With r2SCAN, we obtain for rhombohedral manganese scandium zirconium sulfide (MnScZr₂S₆) [R3] a shortest Mn–S distance of 2.53 Å, a shortest Zr–S distance of 2.55 Å and a shortest Sc–S distance of 2.56 Å.

Calculations on tetragonal Ca-Mg-Pd-Ga compound Ca₂MgPd₄Ga₃ [P4̄m2] with r2SCAN yield a shortest Pd–Ga distance of 2.50 Å, a shortest Mg–Pd distance of 2.63 Å and a shortest Ca–Pd distance of 3.15 Å.

With r2SCAN, we obtain for orthorhombic Pr-Ru-Al compound PrRu₂Al₁₀ [Cmcm] a shortest Ru–Al distance of 2.57 Å, a shortest Al–Al bond length of 2.62 Å and a shortest Pr–Al distance of 3.18 Å.

With r2SCAN, we obtain for Mg2Ag2Zn [C2/m] a shortest Ag–Zn distance of 2.67 Å and a shortest Mg–Ag distance of 2.80 Å.